Task: estimate the HSE06 with spin–orbit coupling result for p-type carriers in Sn5Rh6B2 in #189.
Answer: S at carrier concentration 1e+18 cm⁻³ and T = 600 K 6 μV K⁻¹, S at carrier concentration 1e+19 cm⁻³ and T = 600 K 6 μV K⁻¹, S at carrier concentration 1e+20 cm⁻³ and T = 600 K 6 μV K⁻¹ and S at carrier concentration 1e+21 cm⁻³ and T = 600 K 8 μV K⁻¹

Task: estimate the r²SCAN with spin–orbit coupling result for p-type carriers in Li2O2 in #62.
Answer: S at carrier concentration 1e+18 cm⁻³ and T = 600 K 761 μV K⁻¹, S at carrier concentration 1e+19 cm⁻³ and T = 600 K 563 μV K⁻¹, S at carrier concentration 1e+20 cm⁻³ and T = 600 K 367 μV K⁻¹ and S at carrier concentration 1e+21 cm⁻³ and T = 600 K 182 μV K⁻¹

Task: estimate the HSE06 with spin–orbit coupling result for conduction-band electrons in zeta-Nb2O5.
Answer: S at carrier concentration 1e+18 cm⁻³ and T = 600 K -732 μV K⁻¹, S at carrier concentration 1e+19 cm⁻³ and T = 600 K -534 μV K⁻¹, S at carrier concentration 1e+20 cm⁻³ and T = 600 K -338 μV K⁻¹ and S at carrier concentration 1e+21 cm⁻³ and T = 600 K -164 μV K⁻¹

Task: estimate the r²SCAN with spin–orbit coupling result for p-type carriers in ordered GeSe0.5S1.5 in #8.
Answer: S at carrier concentration 1e+18 cm⁻³ and T = 600 K 743 μV K⁻¹, S at carrier concentration 1e+19 cm⁻³ and T = 600 K 545 μV K⁻¹, S at carrier concentration 1e+20 cm⁻³ and T = 600 K 347 μV K⁻¹ and S at carrier concentration 1e+21 cm⁻³ and T = 600 K 157 μV K⁻¹

Task: estimate the HSE06 with spin–orbit coupling result for p-type carriers in ordered Mg0.25Cd0.75Te in #121.
Answer: S at carrier concentration 1e+18 cm⁻³ and T = 600 K 580 μV K⁻¹, S at carrier concentration 1e+19 cm⁻³ and T = 600 K 383 μV K⁻¹, S at carrier concentration 1e+20 cm⁻³ and T = 600 K 196 μV K⁻¹ and S at carrier concentration 1e+21 cm⁻³ and T = 600 K 68 μV K⁻¹

Task: estimate the HSE06 with spin–orbit coupling result for holes in GaTaO4 in I41md.
Answer: S at carrier concentration 1e+18 cm⁻³ and T = 600 K 660 μV K⁻¹, S at carrier concentration 1e+19 cm⁻³ and T = 600 K 462 μV K⁻¹, S at carrier concentration 1e+20 cm⁻³ and T = 600 K 268 μV K⁻¹ and S at carrier concentration 1e+21 cm⁻³ and T = 600 K 102 μV K⁻¹

Task: estimate the r²SCAN with spin–orbit coupling result for conduction-band electrons in In2CuAsS2 in #119 (remark: The undoped crystal's own electrons and holes change the coefficient by 10 μV/K or more up to 10¹⁸ per cm³ at 300 K, up to 10¹⁹ at 600 K and up to 10¹⁹ at 900 K, and the second set's often at heavier doping and lower temperature too. Those values hang on the overlap, and on giving electrons and holes the same relaxation time. r2SCAN can close a real gap. HSE06 gives these bands a gap of 0.63 eV).
Answer: S at carrier concentration 1e+18 cm⁻³ and T = 600 K -54 μV K⁻¹, S at carrier concentration 1e+19 cm⁻³ and T = 600 K -75 μV K⁻¹ and S at carrier concentration 1e+20 cm⁻³ and T = 600 K -49 μV K⁻¹

Q: What does HSE06 with spin–orbit coupling give for electrons in TiO(SO4) in Pnma?
A: The S at carrier concentration 1e+18 cm⁻³ and T = 600 K is -734 μV K⁻¹, the S at carrier concentration 1e+19 cm⁻³ and T = 600 K is -535 μV K⁻¹, the S at carrier concentration 1e+20 cm⁻³ and T = 600 K is -336 μV K⁻¹ and the S at carrier concentration 1e+21 cm⁻³ and T = 600 K is -126 μV K⁻¹.

Q: What does r²SCAN with spin–orbit coupling give for conduction-band electrons in gamma-PdCl2 (remark: The undoped crystal's own electrons and holes change the coefficient by 10 μV/K or more up to 10¹⁹ per cm³ at 900 K, and the second set's often at heavier doping and lower temperature too. Those values hang on the gap, and on giving electrons and holes the same relaxation time. r2SCAN usually makes a gap too narrow. HSE06 gives these bands a gap of 2.08 eV)?
A: The S at carrier concentration 1e+18 cm⁻³ and T = 600 K is -609 μV K⁻¹, the S at carrier concentration 1e+19 cm⁻³ and T = 600 K is -416 μV K⁻¹, the S at carrier concentration 1e+20 cm⁻³ and T = 600 K is -226 μV K⁻¹ and the S at carrier concentration 1e+21 cm⁻³ and T = 600 K is -85 μV K⁻¹.

Task: estimate the r²SCAN with spin–orbit coupling result for p-type carriers in zinc-blende InSb (remark: The undoped crystal's own electrons and holes change the coefficient by 10 μV/K or more up to 10¹⁹ per cm³ at 300 K, up to 10¹⁹ at 600 K and up to 10¹⁹ at 900 K, and the second set's often at heavier doping and lower temperature too. Those values, of which some even have their sign reversed, hang on the gap, and on giving electrons and holes the same relaxation time. r2SCAN can close a real gap. HSE06 gives these bands a gap of 0.12 eV).
Answer: S at carrier concentration 1e+18 cm⁻³ and T = 600 K -37 μV K⁻¹, S at carrier concentration 1e+19 cm⁻³ and T = 600 K 164 μV K⁻¹ and S at carrier concentration 1e+20 cm⁻³ and T = 600 K 133 μV K⁻¹

Task: estimate the r²SCAN with spin–orbit coupling result for conduction-band electrons in Nb2LaRbO7 in #74.
Answer: S at carrier concentration 1e+18 cm⁻³ and T = 600 K -609 μV K⁻¹, S at carrier concentration 1e+19 cm⁻³ and T = 600 K -411 μV K⁻¹, S at carrier concentration 1e+20 cm⁻³ and T = 600 K -213 μV K⁻¹ and S at carrier concentration 1e+21 cm⁻³ and T = 600 K -45 μV K⁻¹

Task: estimate the r²SCAN with spin–orbit coupling result for conduction-band electrons in ordered CaSe0.25S0.75 in #123.
Answer: S at carrier concentration 1e+18 cm⁻³ and T = 600 K -591 μV K⁻¹, S at carrier concentration 1e+19 cm⁻³ and T = 600 K -393 μV K⁻¹, S at carrier concentration 1e+20 cm⁻³ and T = 600 K -204 μV K⁻¹ and S at carrier concentration 1e+21 cm⁻³ and T = 600 K -65 μV K⁻¹

Q: What does r²SCAN with spin–orbit coupling give for p-type carriers in ScCuBa2O4 in #123?
A: The S at carrier concentration 1e+18 cm⁻³ and T = 600 K is 842 μV K⁻¹, the S at carrier concentration 1e+19 cm⁻³ and T = 600 K is 644 μV K⁻¹, the S at carrier concentration 1e+20 cm⁻³ and T = 600 K is 446 μV K⁻¹ and the S at carrier concentration 1e+21 cm⁻³ and T = 600 K is 252 μV K⁻¹.

Task: estimate the HSE06 with spin–orbit coupling result for conduction-band electrons in PdY6Br10 in #2.
Answer: S at carrier concentration 1e+18 cm⁻³ and T = 600 K -612 μV K⁻¹, S at carrier concentration 1e+19 cm⁻³ and T = 600 K -425 μV K⁻¹, S at carrier concentration 1e+20 cm⁻³ and T = 600 K -238 μV K⁻¹ and S at carrier concentration 1e+21 cm⁻³ and T = 600 K -79 μV K⁻¹

Q: What does r²SCAN with spin–orbit coupling give for holes in NbRhSi in Pnma (remark: The undoped crystal's own electrons and holes change the coefficient by 10 μV/K or more up to 10²¹ per cm³ at 300 K, up to 10²¹ at 600 K and up to 10²¹ at 900 K, and the second set's often at heavier doping and lower temperature too. Those values hang on the overlap, and on giving electrons and holes the same relaxation time. HSE06 gives these bands no gap)?
A: The S at carrier concentration 1e+18 cm⁻³ and T = 600 K is 10 μV K⁻¹, the S at carrier concentration 1e+19 cm⁻³ and T = 600 K is 10 μV K⁻¹, the S at carrier concentration 1e+20 cm⁻³ and T = 600 K is 11 μV K⁻¹ and the S at carrier concentration 1e+21 cm⁻³ and T = 600 K is 16 μV K⁻¹.

Q: What does HSE06 with spin–orbit coupling give for conduction-band electrons in KNO3 phase II?
A: The S at carrier concentration 1e+18 cm⁻³ and T = 600 K is -671 μV K⁻¹, the S at carrier concentration 1e+19 cm⁻³ and T = 600 K is -473 μV K⁻¹, the S at carrier concentration 1e+20 cm⁻³ and T = 600 K is -278 μV K⁻¹ and the S at carrier concentration 1e+21 cm⁻³ and T = 600 K is -112 μV K⁻¹.